First-principles data

Crystal, Symmetry, Theory, Result
ZrHfS, P3m1, r²SCAN, nearest neighbours (Hf–S) 2.58 Å; nearest neighbours (Zr–S) 2.60 Å
K3Hg2, Immm, r²SCAN, nearest neighbours (Hg–Hg) 2.89 Å; nearest neighbours (K–Hg) 3.57 Å
Zn8PtIr2, Cmmm, r²SCAN, nearest neighbours (Ir–Zn) 2.45 Å; nearest neighbours (Pt–Zn) 2.51 Å; nearest neighbours (Zn–Zn) 2.59 Å
TaPdAcO6, P-31c, r²SCAN, nearest neighbours (Ta–O) 1.99 Å; nearest neighbours (Pd–O) 2.01 Å; nearest neighbours (Ac–O) 2.53 Å
PtRb2Br2F4, I4/mmm, r²SCAN, nearest neighbours (Pt–F) 1.96 Å; nearest neighbours (Pt–Br) 2.46 Å; nearest neighbours (Rb–F) 3.26 Å
Zn5Ir2Rh, I4/mmm, r²SCAN, nearest neighbours (Ir–Zn) 2.60 Å; nearest neighbours (Rh–Zn) 2.60 Å; nearest neighbours (Zn–Zn) 2.60 Å
VCe8S17, C2/m, r²SCAN, nearest neighbours (V–S) 2.34 Å; nearest neighbours (Ce–S) 2.76 Å
La3Mn4CmO12, Pm, r2SCAN+U, nearest neighbours (Mn–O) 1.94 Å; nearest neighbours (Cm–O) 2.35 Å; nearest neighbours (La–O) 2.41 Å